Computed values

When Ba2Sr3LaCa6 (I4mm) is calculated with GGA-PBEsol (remark: doubtful: the cell and its end members may not have kept one structure), the excess enthalpy over a mechanical mixture of P4/mmm BaSr2Ca3 and P4/mmm BaLa2Ca3 is 10.32 meV per atom.